PBEsol run on B6P in R-3m, at 5 GPa finished: volume = 8.5 Å³ per atom
PBEsol run on Cd2Sn3O8 in C2/m, No. 12, under 3 GPa pressure (remark: doubtful) finished: mean electronic relative permittivity = 4.450, long-wavelength refractive index (mean over directions) = 2.110
HSE06+BSE run on Na2LiTaO4 in Cm, No. 8 finished: binding energy of the lowest direct exciton = 1.427 eV, refractive index at 589 nm with excitons = 1.961
MACE-MPA-0 (machine-learned potential) run on NaMnSe2 in I-4m2 (remark: without LO-TO splitting) finished: top optical phonon = 250 cm⁻¹
r²SCAN run on ordered Sr0.5Ca0.5AuSb in Cm, No. 8 (remark: doubtful: the cell and its end members may not have kept one structure) finished: energy of mixing from SrAuSb and CaAuSb in the P-6m2 structure = 6.935 meV/atom
HSE06 run on Ga3AlNSb3 in Pmm2, No. 25 finished: theoretical band gap = 0.00 eV
r²SCAN run on InGa2BAs4 in R3m finished: lattice constant a = 3.940 Å, lattice constant c = 39.08 Å, density = 5.355 g/cm³, mean distance to the nearest neighbour = 2.341 Å
GAM run on Ca4N2ClI in R-3m, +1.2% biaxial strain in the (11-20) plane finished: energy relative to the unstrained cell = 1.764 meV/atom, mean in-plane stress, positive in tension = 1.220 GPa
r²SCAN run on B2AsSb in R3m, +3% uniaxial strain along [1-100] finished: lattice constant a = 3.635 Å, lattice constant c = 17.40 Å, density = 5.558 g/cm³, mean distance to the nearest neighbour = 2.128 Å, shortest distance from As to its first shell of neighbours = 2.062 Å, longest distance from As to its first shell of neighbours = 2.213 Å
rVV10 run on AlTe in C2/m, No. 12 finished: volume = 32.1 Å³ per atom
PBEsol run on Na2RuClBr5 in I4mm, No. 107 finished: density = 3.787 g/cm³, mean distance to the nearest neighbour = 2.560 Å, lattice constant a = 7.147 Å, lattice constant c = 9.992 Å, mean distance from the Na site to its 12 nearest neighbours = 3.584 Å
PET-MAD-S 1.6 (machine-learned potential) run on YAgSe2 in P-42_1m, No. 113 finished: bulk modulus = 55 GPa
MACE-MPA-0 (machine-learned potential) run on TaNiSi in P-62m, No. 189 finished: lowest optical phonon at the zone centre (negative if imaginary) = 91.93 cm⁻¹
PBEsol run on YRu2B2 in I4/mmm finished: elastic constant C33 = 178.3 GPa, elastic constant C44 = 27.29 GPa, Poisson's ratio (Hill average) = 0.225, longitudinal speed of sound in a polycrystal = 4.465 km/s, transverse speed of sound in a polycrystal = 2.661 km/s, elastic Debye temperature = 361.4 K
PET-OMAD-S (machine-learned potential) run on Lu3SeS2 in P-3m1, No. 164 finished: lowest optical phonon at the zone centre (negative if imaginary) = 64.39 cm⁻¹
TM run on CuAl4GaO8 in R3m, No. 160 finished: energy of formation = -2.52 eV per atom
optB88-vdW run on BiSbIn2O6 in Pmn2_1, No. 31, +2% [001] uniaxial strain finished: volume = 14.4 Å³ per atom
r²SCAN run on Sc2S2Se in Immm finished: hole mass (harmonic mean over directions) = 0.353 m_e, shear modulus (Hill average) = 37.93 GPa, Young's modulus (Hill average) = 94.21 GPa, Poisson's ratio (Hill average) = 0.242, longitudinal speed of sound in a polycrystal = 5.739 km/s
r²SCAN run on Ba4SiGeO8 in Pmn21, at 16 GPa finished: lowest optical phonon at the zone centre (negative if imaginary) = 71.06 cm⁻¹
LDA run on NiSi2 in Fm-3m, No. 225 finished: energy of formation = -0.47 eV per atom [experimental value: formation enthalpy -87 kJ/mol]
RPA@PBEsol run on L12 Ni3Co in Pm-3m, No. 221 (remark: doubtful: it includes the strain energy of another functional's geometry) finished: energy of formation = 0.00 eV per atom
PET-OMat-S (machine-learned potential) run on Hf2MnAu in P4/mmm finished: lowest optical phonon at the zone centre (negative if imaginary) = 75.43 cm⁻¹
r²SCAN run on Li3CeBi2 in P-3m1, +0.75% biaxial strain in the (10-10) plane finished: net moment = 0.17 μB per atom
WC run on ordered BeTe0.5Se0.5 in Cmmm, No. 65 finished: hole mass (harmonic mean over directions) = 0.452 m_e